{"compound": "interstitial C near the interface of SiO2 on 4H-SiC(1-100)", "system": "6.2 Å into the 4H-SiC from interface 2, bonded to 1 C + 2 Si at charge +2, bonded to 4 Si at charge -2", "method": "TASK", "remark": "one site in one model; the same calculation in HSE06 missed its lab check", "effective electron correlation energy, U_eff, of the defect in charge state +1 [eV]": 0.61}
{"compound": "an O vacancy near the interface of Al2O3 on As-terminated In0.5Ga0.5As(001)", "system": "1.8 Å into the amorphous Al2O3 from interface 1, the upper As-terminated (001) face of In0.5Ga0.5As against Al2O3, at a site bonded to 4 Al", "method": "TASK", "remark": "one site in one model; the carrier is trapped on other atoms nearby; the same calculation in HSE06 missed its lab check", "effective electron correlation energy, U_eff, of the defect in charge state 0 [eV]": 1.46}